orthorhombic Ga₃In₂N₄Sb (space group #44) / LDA / electronic density of states near the Fermi level (within about 0.2 eV) 0.140 states/eV per atom